Relaxed structures from a DFT study of a Si vacancy near the interface of Al2O3 on 4H-SiC(0001)

They can include metastable forms and reference structures, such as a clean host or a free molecule. Learned potentials proposed many of the starting structures, and made any amorphous part.

A periodic cell (Al100C150H8O162Si149, charge -2, net moment 2 μB), relaxed in HSE06:
569
Lattice="10.6706 11.0892 0 -11.5242 11.0892 0 0.2194 0.2714 24.2736" pbc="T T T"
C -3.359 11.88 0.124
C 7.74 11.881 0.125
C -0.782 3.082 0.234
C -3.794 3.742 0.217
C -4.624 6.651 0.228
C 0.427 8.207 0.207
C -5.526 9.621 0.186
C 5.575 9.623 0.188
C -1.208 14.169 0.227
C -4.223 14.831 0.212
C -7.254 15.523 0.177
C 3.847 15.525 0.183
C -5.051 17.741 0.226
C -0.002 19.295 0.2
C 0.046 0.089 0.285
C -7.677 7.515 0.285
C 3.421 7.517 0.291
C -2.432 8.908 0.261
C -8.521 10.476 0.271
C 2.58 10.479 0.272
C -0.38 11.178 0.289
C -6.363 12.605 0.317
C 4.739 12.606 0.324
C -2.86 19.996 0.262
C 2.203 2.333 0.369
C 1.281 5.237 0.377
C -1.646 5.976 0.431
C 1.779 13.425 0.372
C 0.855 16.323 0.366
C -2.073 17.066 0.428
Si -2.501 2.518 0.799
Si -6.368 6.19 0.777
Si 4.728 6.188 0.774
Si -4.216 8.398 0.799
Si 6.883 8.397 0.8
Si -5.053 11.351 0.807
Si 6.048 11.352 0.81
Si -2.928 13.607 0.793
Si -5.928 14.357 0.849
Si 0.449 1.837 0.888
Si -3.376 5.446 0.909
Si 1.693 7.017 0.875
Si -7.189 9.209 0.912
Si 3.911 9.211 0.913
Si -10.235 9.897 0.883
Si 0.866 9.899 0.884
Si -2.106 10.678 0.858
Si 8.992 10.677 0.86
Si 0.024 12.928 0.886
Si 5.172 14.359 0.854
Si -3.802 16.535 0.904
Si 1.265 18.104 0.869
Si 2.625 4.053 1.003
Si -1.192 7.699 0.992
Si -8.046 12.159 0.986
Si 3.054 12.161 0.989
Si 2.2 15.144 1.005
Si -1.619 18.788 0.991
Si -0.4 4.741 1.066
Si -0.825 15.829 1.057
C -2.506 2.526 2.729
C -6.369 6.231 2.711
C 4.728 6.23 2.706
C -4.2 8.442 2.714
C 6.899 8.443 2.716
C -5.064 11.391 2.719
C 6.036 11.391 2.728
C -2.929 13.616 2.718
C -5.93 14.364 2.748
C 0.483 1.808 2.78
C 2.609 4.029 2.848
C -3.373 5.475 2.791
C 1.742 6.974 2.777
C -1.221 7.709 2.842
C -7.217 9.212 2.781
C 3.884 9.213 2.783
C -10.191 9.929 2.774
C 0.911 9.93 2.773
C -2.079 10.673 2.751
C 9.017 10.672 2.757
C -8.061 12.152 2.827
C 3.04 12.154 2.831
C 0.061 12.899 2.776
C 5.169 14.366 2.756
C 2.185 15.121 2.85
C -3.799 16.566 2.785
C 1.316 18.063 2.774
C -1.648 18.801 2.845
C -0.387 4.746 2.892
C -0.81 15.837 2.884
Si -1.236 1.308 3.399
Si -2.11 4.241 3.44
Si -5.087 5.005 3.396
Si 3.04 5.765 3.417
Si -2.943 7.209 3.408
Si -5.921 7.957 3.365
Si 5.179 7.954 3.361
Si -8.919 8.698 3.417
Si 2.181 8.697 3.415
Si -0.802 9.445 3.414
Si -3.787 10.169 3.373
Si 7.311 10.168 3.38
Si -6.761 10.918 3.416
Si 4.339 10.918 3.418
Si -9.776 11.651 3.423
Si 1.324 11.653 3.42
Si -1.66 12.398 3.39
Si -4.638 13.125 3.36
Si 6.459 13.124 3.371
Si -7.619 13.883 3.439
Si 3.48 13.887 3.441
Si -2.533 15.331 3.429
Si -5.512 16.091 3.388
Si 2.613 16.857 3.422
Si -3.369 18.298 3.409
Si -1.229 20.536 3.424
Si 0.904 3.515 3.467
Si 0.055 6.485 3.467
Si 0.479 14.607 3.464
Si -0.371 17.575 3.466
C -1.235 1.315 5.295
C 0.907 3.52 5.338
C -2.098 4.259 5.323
C -5.083 5.014 5.293
C 3.04 5.755 5.304
C 0.055 6.483 5.337
C -2.941 7.222 5.293
C -5.927 7.966 5.271
C 5.174 7.961 5.266
C -8.915 8.7 5.305
C 2.187 8.698 5.303
C -0.796 9.446 5.294
C -3.788 10.178 5.262
C 7.308 10.176 5.278
C -6.774 10.922 5.293
C 4.325 10.92 5.301
C -9.771 11.654 5.306
C 1.331 11.656 5.304
C -1.654 12.403 5.283
C -4.642 13.138 5.255
C 6.45 13.135 5.277
C -7.626 13.877 5.316
C 3.472 13.882 5.321
C 0.484 14.611 5.335
C -2.517 15.352 5.306
C -5.507 16.101 5.279
C 2.613 16.847 5.312
C -0.37 17.575 5.337
C -3.368 18.313 5.297
C -1.227 20.542 5.31
Si 0.475 1.792 5.942
Si 2.619 4.025 5.942
Si -0.382 4.755 5.95
Si -3.375 5.506 5.933
Si 4.748 6.243 5.922
Si -6.352 6.254 5.935
Si 1.763 6.976 5.948
Si -1.234 7.723 5.928
Si -4.219 8.461 5.911
Si 6.876 8.456 5.916
Si -7.207 9.202 5.934
Si 3.898 9.191 5.922
Si -10.187 9.932 5.949
Si 0.908 9.929 5.93
Si -2.084 10.674 5.904
Si 9.011 10.679 5.925
Si -5.065 11.417 5.903
Si 6.032 11.409 5.915
Si -8.059 12.145 5.934
Si 3.041 12.151 5.927
Si 0.05 12.885 5.937
Si -2.946 13.63 5.914
Si 8.148 13.627 5.933
Si -5.911 14.373 5.917
Si 5.183 14.378 5.927
Si 2.191 15.119 5.945
Si -0.807 15.847 5.947
Si -3.799 16.588 5.923
Si -1.66 18.813 5.934
Si 1.334 18.072 5.957
C 0.477 1.793 7.816
C 2.617 4.03 7.816
C -0.383 4.759 7.827
C -3.37 5.521 7.816
C 4.748 6.247 7.803
C 1.76 6.972 7.828
C -1.231 7.728 7.802
C -4.218 8.473 7.778
C 6.872 8.462 7.798
C -7.214 9.215 7.815
C 3.894 9.198 7.812
C 0.914 9.925 7.809
C -2.078 10.674 7.771
C 9.009 10.683 7.808
C -5.068 11.424 7.771
C 6.023 11.413 7.797
C -8.064 12.15 7.804
C 3.042 12.156 7.806
C 0.058 12.886 7.815
C -2.944 13.639 7.783
C 8.141 13.635 7.819
C -5.904 14.384 7.79
C 5.186 14.388 7.813
C 2.192 15.119 7.827
C -0.803 15.849 7.822
C -3.788 16.598 7.798
C 4.319 17.349 7.821
C 1.334 18.065 7.837
C -1.659 18.818 7.807
C 0.487 21.016 7.833
Si 2.195 2.302 8.446
Si -0.812 3.023 8.435
Si -1.661 6.013 8.449
Si 6.458 6.733 8.443
Si 0.474 8.201 8.449
Si -2.523 8.963 8.422
Si 8.577 8.955 8.439
Si 2.613 10.434 8.447
Si -0.374 11.152 8.431
Si -3.369 11.904 8.408
Si 7.718 11.905 8.443
Si -6.343 12.648 8.424
Si 4.753 12.657 8.423
Si 1.768 13.389 8.445
Si -1.242 14.113 8.432
Si -7.188 15.602 8.44
Si 3.902 15.621 8.449
Si -2.086 17.096 8.444
Si -3.785 3.812 8.469
Si 1.328 5.245 8.466
Si -4.646 6.77 8.457
Si 3.468 7.472 8.453
Si -5.493 9.714 8.46
Si 5.601 9.69 8.453
Si -8.481 10.446 8.501
Si -4.205 14.88 8.453
Si 0.902 16.34 8.471
Si 3.038 18.588 8.476
Si 0.047 19.291 8.467
Si -0.795 22.24 8.452
C -3.202 11.947 10.22
C -6.474 12.793 10.233
C 2.173 2.329 10.32
C -0.831 3.011 10.307
C 4.336 4.527 10.324
C -1.652 6.032 10.323
C 6.459 6.738 10.315
C -4.642 6.774 10.346
C 3.454 7.478 10.347
C 0.477 8.19 10.339
C -2.519 8.964 10.306
C 8.567 8.963 10.312
C -5.519 9.63 10.254
C 2.619 10.447 10.348
C -0.343 11.131 10.312
C 7.7 11.904 10.336
C 4.755 12.672 10.293
C 1.782 13.393 10.348
C -1.236 14.109 10.302
C 3.906 15.617 10.344
C -2.075 17.111 10.31
C -0.792 22.223 10.338
C -3.773 3.841 10.392
C 1.311 5.238 10.37
C 5.593 9.694 10.354
C -8.494 10.465 10.436
C -4.182 14.911 10.365
C 0.898 16.316 10.378
C 3.009 18.581 10.367
C 0.044 19.269 10.358
Si 0.485 1.793 10.89
Si 2.63 4.037 10.943
Si -0.432 4.745 10.944
Si 4.764 6.248 10.933
Si -4.254 8.546 10.92
Si 3.89 9.198 10.948
Si 0.919 9.901 10.949
Si -2.089 10.682 10.903
Si 9.004 10.676 10.912
Si 3.066 12.175 10.945
Si 0.051 12.874 10.886
Si -2.957 13.609 10.913
Si 8.138 13.627 10.901
Si -5.876 14.378 10.932
Si 5.197 14.39 10.925
Si 2.202 15.116 10.946
Si -0.848 15.835 10.949
Si 4.322 17.37 10.944
Si -3.345 5.624 11.029
Si 1.747 6.952 10.96
Si -1.25 7.753 10.95
Si 6.868 8.447 10.985
Si -7.144 9.249 10.96
Si 5.99 11.421 10.969
Si -8.039 12.233 11.034
Si -3.756 16.657 11.021
Si 1.326 18.036 10.978
Si -1.683 18.825 10.957
Si 0.482 20.973 11.009
H 0.505 1.756 12.364
H 4.748 6.241 12.421
H 0.094 12.828 12.358
H 4.306 17.318 12.435
O -0.633 4.649 12.522
O -1.981 10.732 12.541
O 9.069 10.722 12.545
O -1.001 15.756 12.528
O 2.791 4.144 12.605
O -3.268 5.955 12.627
O 1.811 6.923 12.619
O -1.398 7.949 12.606
O 6.872 8.331 12.583
O -4.276 8.635 12.624
O -6.953 9.247 12.582
O 3.804 9.312 12.593
O 0.905 9.686 12.593
O 5.794 11.514 12.613
O 3.216 12.253 12.625
O -8.036 12.599 12.604
O -2.978 13.525 12.574
O 8.046 13.543 12.568
O 5.196 14.279 12.598
O -5.849 14.353 12.581
O 2.366 15.091 12.632
O -3.614 16.865 12.634
O 1.384 17.94 12.642
O -1.833 18.97 12.607
O 0.394 20.681 12.65
O -5.028 11.669 12.88
Al -5.486 10.064 13.166
Al -3.034 7.532 13.539
Al 4.28 10.859 13.474
Al -7.406 14.025 13.498
Al 3.618 13.965 13.546
Al -3.479 18.501 13.533
Al -1.678 3.926 13.713
Al 1.981 8.474 13.673
Al -0.933 9.455 13.676
Al -4.643 13.227 13.679
Al 6.499 13.379 13.705
Al -2.139 15.057 13.678
Al -1.387 20.419 13.722
Al 9.19 12.023 13.794
Al -1.929 12.116 13.775
Al 1.383 19.408 13.808
Al 2.573 5.405 13.93
Al 2.131 16.425 13.961
O -1.097 13.656 14.137
O -0.697 2.497 14.168
O 10.518 10.995 14.433
O -0.572 11.098 14.41
O -3.34 3.743 14.555
O -2.434 8.957 14.618
O -8.55 9.812 14.608
O 2.721 10.101 14.599
O 7.568 12.08 14.614
O 4.712 12.965 14.616
O -3.749 14.786 14.563
O -2.912 19.996 14.613
O 3.935 4.424 14.72
O 2.863 7.072 14.719
O -6.334 13.191 14.708
O 3.523 15.415 14.741
O 0.456 8.734 14.764
Al -9.937 10.973 14.845
O -3.385 12.106 14.798
O 2.388 18.046 14.77
O -0.137 19.548 14.826
Al 1.118 11.016 14.883
O 1.652 12.716 14.942
O 1.283 4.488 14.967
O -5.679 10.097 15.045
O -9.487 12.659 15.036
O 0.865 15.573 14.999
Al 0.762 2.73 15.12
O -1.3 5.109 15.066
O 5.163 10.43 15.127
Al 0.322 13.831 15.107
O -1.729 16.224 15.071
O -3.416 6.829 15.225
O -3.872 17.856 15.237
Al -3.094 5.127 15.68
Al -3.545 16.152 15.676
Al -7.236 9.507 15.845
Al -4.371 11.135 15.813
Al 6.699 11.139 15.777
Al 0.163 5.429 15.981
Al 3.826 9.571 16.044
Al -0.276 16.521 15.994
Al -2.934 8.388 16.235
Al 4.312 12.419 16.238
Al -6.83 12.49 16.186
Al -3.382 19.413 16.215
Al -7.071 15.429 16.388
Al 4.02 15.43 16.429
Al 2.841 7.121 16.476
Al 2.443 18.18 16.523
O 0.969 6.85 16.611
Al 0.381 8.583 16.587
O -10.496 10.541 16.602
O 0.594 10.621 16.626
O -0.127 2.337 16.681
O -0.559 13.412 16.661
O 0.585 17.866 16.748
Al -0.045 19.605 16.659
O -6.54 7.899 16.768
O 4.53 7.975 16.817
O 2.309 8.837 16.844
O -7.569 11.016 16.818
O -5.303 15.415 16.764
O 5.801 15.422 16.75
O -8.757 8.777 16.89
O 7.368 9.979 16.911
O -5.181 12.382 16.907
O 5.975 12.435 16.882
O -3.681 9.991 16.965
O 3.489 11.064 17.024
O 3.63 13.81 17.142
O -1.375 8.436 17.15
O -7.501 13.839 17.158
O -1.84 19.466 17.167
O -2.211 5.046 17.313
O 3.252 5.501 17.265
O -2.669 16.083 17.319
O 2.846 16.552 17.292
Al 0.281 0.836 17.514
O 0.353 4.666 17.64
Al -0.181 11.969 17.573
O -0.113 15.716 17.648
O -3.794 7.423 17.71
Al -9.066 10.392 17.733
Al -4.691 13.966 17.653
Al 6.426 14.003 17.677
Al -1.516 14.592 17.741
O -4.246 18.494 17.718
Al -1.056 3.533 17.762
Al 1.938 10.393 17.853
O -3.014 13.631 18.077
O 8.103 13.679 18.067
Al -5.468 7.74 18.163
Al 5.622 7.747 18.198
O -9.622 12.114 18.296
Al -2.906 17.497 18.347
Al 1.884 5.138 18.412
Al -2.451 6.453 18.355
O 1.431 12.133 18.382
Al 1.412 16.256 18.384
O 9.689 11.222 18.543
O 0.587 9.037 18.64
O -1.406 11.174 18.585
Al -8.26 13.181 18.596
Al 2.837 13.179 18.583
O 0.125 20.055 18.634
Al -3.991 10.266 18.711
Al 7.132 10.278 18.686
O -5.561 9.424 18.891
O 5.555 9.443 18.902
Al -1.197 9.062 18.973
Al -1.633 20.061 18.972
O 2.35 3.52 19.221
O 1.924 14.617 19.194
O -0.511 2.655 19.297
O 2.722 9.942 19.342
O -8.395 9.959 19.286
O -0.926 13.679 19.26
O -5.368 14.498 19.349
O -1.282 7.225 19.42
Al -2.38 12.502 19.405
Al 8.735 12.526 19.386
O 5.747 14.525 19.355
O -1.731 18.256 19.42
O -5.733 6.431 19.502
O 5.346 6.424 19.511
O 6.95 11.871 19.546
O -6.937 12.227 19.472
O 4.17 12.254 19.49
O -2.901 9.283 19.639
O 8.209 9.282 19.622
O -4.169 11.855 19.58
O 1.695 6.402 19.683
Al -6.796 10.416 19.67
Al 4.32 10.446 19.669
O 1.273 17.495 19.688
O -2.961 5.496 19.769
Al 1.781 8.395 19.847
O -3.416 16.558 19.774
Al 1.362 19.492 19.811
Al -4.617 5.093 19.938
Al -5.071 16.155 19.931
Al 0.978 2.844 20.146
Al 0.561 13.921 20.114
Al -5.602 13.089 20.437
Al 5.491 13.124 20.453
O -7.719 8.115 20.61
O 3.357 8.083 20.645
Al -1.669 6.284 20.924
Al -2.114 17.345 20.927
Al -6.667 6.871 21.032
O -0.886 9.674 20.992
O -10.015 12.442 21.029
O 1.082 12.453 21.049
O -1.313 20.744 20.997
Al 4.431 6.858 21.053
O 0.682 4.18 21.227
O -1.922 12.21 21.212
O 9.181 12.202 21.2
O 0.244 15.257 21.203
Al 1.511 5.806 21.434
Al -2.584 9.173 21.428
Al 8.511 9.168 21.425
O -6.595 10.301 21.436
O 4.509 10.296 21.435
Al 1.074 16.888 21.421
O 1.372 9.097 21.526
Al -0.374 11.339 21.501
Al 10.723 11.324 21.493
O 0.948 20.167 21.509
O 3.422 5.449 21.611
O -7.113 13.619 21.6
O 3.992 13.639 21.61
O 2.999 16.553 21.608
O -0.072 6.843 21.732
O -2.815 7.384 21.727
O -0.513 17.916 21.732
O -3.25 18.467 21.718
O -4.651 5.128 21.779
O -4.33 13.407 21.793
O 6.778 13.414 21.791
O -5.097 16.21 21.78
O -5.375 7.851 21.85
O 5.721 7.85 21.854
O -1.853 4.693 22.025
Al -8.076 9.314 22.046
Al 3.027 9.321 22.048
O -3.844 10.334 21.985
O 7.254 10.336 21.975
O -2.288 15.767 22.023
Al -8.552 12.522 22.127
Al 2.549 12.533 22.133
Al -3.281 12.01 22.386
Al 7.826 12.01 22.38
Al -3.44 3.945 22.523
Al -0.014 8.533 22.522
Al -5.363 9.568 22.498
Al 5.738 9.568 22.499
Al -3.879 15.026 22.519
Al -0.444 19.61 22.508
Al -4.218 6.767 22.573
Al -7.576 15.134 22.621
Al 3.519 15.152 22.624
Al -4.647 17.85 22.571
Al -0.688 15.309 22.746
Al -0.262 4.232 22.759
O -8.342 10.957 23.043
O 2.767 10.967 23.045
O -1.747 9.142 23.14
O -11.136 11.454 23.144
O -2.181 20.226 23.14
O 2.607 2.809 23.186
O 1.223 5.277 23.24
O -7.554 8.068 23.15
O 3.544 8.074 23.158
O -0.032 11.444 23.151
O 2.186 13.907 23.191
O 0.801 16.353 23.227
H -6.17 12.871 23.497
H 4.932 12.875 23.504
H -1.375 6.295 23.617
H -1.798 17.388 23.614
